{"formula": "polar Pca2_1 Hf0.5Zr0.5O2(001) slab between the (110) faces of two tungsten electrodes shorted together", "case": "8 cation planes thick, ordered alloy, bcc W strained to fit the film, abrupt single-domain model, polarization counted from cubic fluorite, with Ti in place of the metal of the electrode's first plane at its top interface, polarized toward the top interface", "xc": "RPBE on r2SCAN+rVV10 geometries", "remark": "not checked against measurements; a band edge is near the Fermi level in r2SCAN+rVV10, so carriers may spill into the film; electrons in the film probably pin an interface's barrier", "n-type barrier-height shift at the top interface compared with the unmodified one [eV]": -1.58}